Compound  Space group  System  Functional  Remark  Result
Nb$_2$Fe$_3$Ge  P6$_3$/mmc, hexagonal  -  r2SCAN+SOC  -  μ$_{orb}$ of Nb (spins ∥ c) 0.004 Bohr magnetons; μ$_{orb}$ of Fe (spins ∥ c) 0.050 Bohr magnetons; orbital moment μ$_L$ of Fe for spins parallel to the a axis 0.055 Bohr magnetons
β-BaO$_2$H$_2$(001) contacted by hexagonal CuS(0001)  -  -  r2SCAN+rVV10 with HSE06 band edges  this method failed a lab check: a barrier's change between two metals on one substrate  Schottky barrier to the conduction band 5.30 eV; Schottky barrier to the valence band 1.18 eV
RhTi2Te4  C2/m  -  DFT (r2SCAN)  -  paramagnetic Curie temperature θ$_p$ 14 K
Y$_2$MnAuC  P4/mmm, tetragonal  197Au Mössbauer spectrum  DFT (r2SCAN)  -  ΔE$_Q$(Au) 0.95 mm/s; principal component of the electric field gradient at the gold site 8.99 ×10²¹ V/m²; (V$_{xx}$ − V$_{yy}$)/V$_{zz}$ at the Au site 0.00
CoIrZnGe  F$\bar{4}$3m, cubic  -  r2SCAN+SOC  -  magnetic anisotropy constant K -6.15 MJ/m³; MAE -2.0 meV per magnetic atom
MnMoF6  P-1  -  r2SCAN+SOC  -  Mn orbital moment for magnetization along [1 −0.69 −0.30] 0.003 Bohr magnetons; Mo orbital moment for magnetization along [1 −0.69 −0.30] -0.145 Bohr magnetons; Mn orbital moment for magnetization along [0.38 −0.03 1] 0.001 Bohr magnetons; Mo orbital moment for magnetization along [0.38 −0.03 1] -0.140 Bohr magnetons
Sr$_4$Bi$_2$S  Cmce, orthorhombic  electrons  HSE06+SOC  -  S (300 K, doping 1e+20 cm⁻³) -35 μV/K
Sr2Pd3AuGa4  P-4m2  197Au Mössbauer spectrum  DFT (r2SCAN)  -  ΔE$_Q$(Au) 1.92 mm/s; principal component of the electric field gradient at the gold site 18.1 ×10²¹ V/m²; (V$_{xx}$ − V$_{yy}$)/V$_{zz}$ at the Au site 0.00
LaPtAgAl$_5$  Imm2, orthorhombic  -  DFT (r2SCAN)  -  principal component of the electric field gradient at the platinum site 5.99 ×10²¹ V/m²; (V$_{xx}$ − V$_{yy}$)/V$_{zz}$ at the Pt site 0.47
ZnSiP  C2/m, monoclinic  -  HSE06+SOC  -  intrinsic S(300 K) along the σ$_{max}$ axis -8 μV/K
ordered Mg$_{0.75}$Hg$_{0.25}$O  Pmn2$_1$, orthorhombic  -  DFT (r2SCAN)  -  principal component of the electric field gradient at the mercury site 5.18 ×10²¹ V/m²; (V$_{xx}$ − V$_{yy}$)/V$_{zz}$ at the Hg site 0.21; magnitude of C$_Q$(Hg) 48.5 MHz; highest NQR transition frequency for Hg 24.4 MHz
YInSe2  R-3m  -  HSE06+SOC  -  intrinsic electrical conductivity divided by the relaxation time at 600 K 0.00015 ×10¹⁸ per Ω m s
CrNb3(PO4)6  R3  at 300 K  r2SCAN+U  -  phonon thermal conductivity (κ$_{ph}$) 1.9 W/(m·K); lattice contribution to thermal conductivity in the isotopically pure limit 1.9 W/(m·K); lattice thermal conductivity including grain-boundary scattering (100 nm grains) 1.7 W/(m·K); lattice thermal diffusivity 1.0 mm²/s; heat-capacity-weighted anharmonic linewidth (% of frequency) 2.4
Y$_3$Zn$_3$Ge  Imm2, orthorhombic  -  DFT (r2SCAN)  -  Néel temperature T$_N$ 87 K
antimonselite (Sb$_2$Se$_3$)  -  substitutional Sn impurity at the Sb site (SnSb), direct coordinates 0.03 0.25 0.24, Wyckoff symbol 4c  DD-RSH-CAM  further charges may be stable; The perfect crystal gains by a distortion that a defect or a carrier set off in another calculation, so it is probably unstable at 0 K, and these numbers are for the undistorted form  (−/0) thermodynamic transition level above the valence band edge 0.36 eV; (−/0) thermodynamic transition level below the conduction band edge 0.61 eV
Sr$_2$NpS$_4$  Pbam, orthorhombic  -  r2SCAN+rVV10  -  principal component of the electric field gradient at the strontium site 3.63 ×10²¹ V/m²; (V$_{xx}$ − V$_{yy}$)/V$_{zz}$ at the Sr site 0.95; magnitude of C$_Q$(Sr) 26.8 MHz; highest NQR transition frequency for Sr 4.12 MHz
Rb$_2$Cu$_3$CrF$_{12}$  C2/m, monoclinic  -  r2SCAN+U  -  μ_Cr 2.33 Bohr magnetons
Ba3(AsO4)2  R-3m  W on As's site  r2SCAN with HSE06 band edges  -  (0/+) thermodynamic transition level above the valence band edge 4.99 eV; (0/+) thermodynamic transition level below the conduction band edge 1.29 eV; (−/0) thermodynamic transition level above the valence band edge 5.23 eV; (−/0) thermodynamic transition level below the conduction band edge 1.05 eV
Co$_6$IrPt  P$\bar{6}$m2, hexagonal  -  DFT (r2SCAN)  -  principal component of the electric field gradient at the iridium site -0.83 ×10²¹ V/m²; (V$_{xx}$ − V$_{yy}$)/V$_{zz}$ at the Ir site 0.00; magnitude of C$_Q$(Ir) 16.3 MHz; highest NQR transition frequency for Ir 8.16 MHz; principal component of the electric field gradient at the platinum site 0.35 ×10²¹ V/m²; (V$_{xx}$ − V$_{yy}$)/V$_{zz}$ at the Pt site 0.00
6H-perovskite NaBa$_3$Ir$_2$O$_9$  -  -  DFT (r2SCAN)  -  magnitude of C$_Q$(Ir) 291 MHz; highest NQR transition frequency for Ir 145 MHz
R-Nb$_2$O$_5$  -  Nb vacancy defect (VNb)  r2SCAN with HSE06 band edges  -  (−/0) thermodynamic transition level above the valence band edge 1.35 eV
EuYbHg$_2$Bi$_4$  I4mm, tetragonal  -  r2SCAN+rVV10  -  principal component of the electric field gradient at the mercury site -7.55 ×10²¹ V/m²; (V$_{xx}$ − V$_{yy}$)/V$_{zz}$ at the Hg site 0.07
Ir2CuGa2  P4/mbm  -  DFT (r2SCAN)  -  principal component of the electric field gradient at the iridium site -13.7 ×10²¹ V/m²; (V$_{xx}$ − V$_{yy}$)/V$_{zz}$ at the Ir site 0.84; magnitude of C$_Q$(Ir) 271 MHz; highest NQR transition frequency for Ir 150 MHz
LuNpON  Pmma  -  DFT (r2SCAN)  -  magnetic moment per atom 0.00 μ_B/atom
NaPdH$_2$F$_8$  P$\bar{1}$, triclinic  -  r2SCAN+rVV10 shifted to the HSE06 gap  -  refractive index n (λ = 589 nm) 0.87
Ba$_4$Nb$_2$TeO$_{12}$  R3m, rhombohedral  substitutional La impurity at the Ba site (LaBa), Wyckoff position 3a at (0, 0, 0), chemical potentials most favourable to the defect  r2SCAN with HSE06 band edges  further charges may be stable  defect formation energy ΔH$_D$,q (q = +1, E$_F$ = E$_V$) -2.10 eV
LaY$_3$(BO$_3$)$_4$  R32, rhombohedral  electrons  HSE06+SOC  -  S (300 K, doping 1e+18 cm⁻³) -413 μV/K; S (300 K, doping 1e+19 cm⁻³) -222 μV/K; S (300 K, doping 1e+20 cm⁻³) -71 μV/K; S (300 K, doping 1e+21 cm⁻³) -51 μV/K
Ba$_2$Hf$_3$O$_8$  C2/m, monoclinic  substitutional vanadium impurity at the Hf site, site multiplicity 4, Wyckoff letter h, frac. coords 0 0.26 0.5  r2SCAN with HSE06 band edges  -  emission linewidth at 300 K for hole capture by the 0 charge state 0.74 eV
Ni$_5$RhZn$_4$  P4/mmm, tetragonal  -  r2SCAN+SOC  -  magnetic anisotropy constant K 0.93 MJ/m³; MAE 0.23 meV per magnetic atom
Ti$_6$FeCo$_5$  Cmmm, orthorhombic  -  r2SCAN+SOC  -  Fe orbital moment for magnetization along the b axis 0.021 Bohr magnetons; orbital moment μ$_L$ of Fe for spins parallel to the a axis 0.021 Bohr magnetons
CaCuAu  P$\bar{6}$m2, hexagonal  -  DFT (r2SCAN)  -  principal component of the electric field gradient at the gold site 23.4 ×10²¹ V/m²; (V$_{xx}$ − V$_{yy}$)/V$_{zz}$ at the Au site 0.00; magnitude of C$_Q$(Au) 309 MHz; highest NQR transition frequency for Au 154 MHz
AuRhSe$_2$  R$\bar{3}$m, rhombohedral  197Au Mössbauer spectrum  DFT (r2SCAN)  -  ΔE$_Q$(Au) -4.43 mm/s; principal component of the electric field gradient at the gold site -41.8 ×10²¹ V/m²; (V$_{xx}$ − V$_{yy}$)/V$_{zz}$ at the Au site 0.00